First-principles data

compound	symmetry	system	functional	remark	result
TaIr4Al5	P4/mmm	-	MACE-MPA-0 (machine-learned potential)	-	average volume per atom 14.2 A^3/atom
orthorhombic I3F	#36	-	PET-MAD-S 1.6+D3(BJ) (machine-learned potential)	-	E_form -0.68 eV/atom
monoclinic ordered In0.75Ga0.25Te0.25S0.75	#6	+1.5% (001) biaxial strain	PET-MAD-S 1.6 (machine-learned potential)	-	E_strain 1.707 meV/atom; mean in-plane stress σ∥ (positive = tensile) 0.671 GPa
monoclinic KNaS2O5	#11	-	DFT-PBEsol	-	⟨ε∞⟩ 2.342; static refractive index n(0) averaged over directions 1.530
trigonal Tl2AgIrCl6	#164	in the unit cell of Cs2AgIrCl6	M06-HF	-	calculated smallest direct gap 9.420 eV
cubic NbMn	#221	-	PET-OMat-S (machine-learned potential)	without LO-TO splitting	maximum zone-center phonon frequency (no LO-TO splitting) 224 cm^-1
monoclinic ordered Al2S2Te0.5Se0.5	#8	-	DFT (LDA)	-	average electron effective mass 0.51 mₑ
BaSrMgMoO6	F-43m	at 15 GPa	DD-r2SCANH	-	calculated energy gap 4.29 eV
hexagonal dimanganese nitride	#194	2 GPa	PBEsol+DMFT	-	largest persistent d-electron local moment in the paramagnet 0.407 Bohr magnetons; largest instantaneous d-shell magnetic moment 2.026 Bohr magnetons; quasiparticle mass enhancement 1/Z 1.510
orthorhombic Ba2Bi3	#71	-2% (001) biaxial strain	DFT-r2SCAN	-	average DOS within approximately ±0.2 eV of the Fermi level 0.392 states/eV per atom; E_strain 8.494 meV/atom; mean in-plane stress σ∥ (positive = tensile) -1.815 GPa
MgCd3S2Se2	R3m	-	DFT-r2SCAN	-	calculated energy gap 0.59 eV
hexagonal BaTiAs2	#194	-	DFT-HSE06	-	calculated energy gap 0.00 eV
cubic ordered In0.25Al0.75Sb	#215	2 GPa	GW (G₀W₀@HSE06)	-	calculated energy gap 1.60 eV
cubic Fr2RbBiF6	#225	-	PET-MAD-S 1.6 (machine-learned potential)	-	Voigt–Reuss–Hill shear modulus 9.59 GPa; polycrystalline Young's modulus (Hill) 26.04 GPa; c11 65.55 GPa; c12 13.16 GPa; c44 4.12 GPa; isotropic Poisson ratio (VRH) 0.358
rhombohedral CNH6F	#160	-	PBEsol+D3(BJ)	-	average volume per atom 8.0 A^3/atom
tetragonal SrMgZnGa2	#119	2 GPa	DFT-PBEsol	-	minimum optical phonon frequency ω_min at the Γ point (imaginary modes negative) 95.15 cm^-1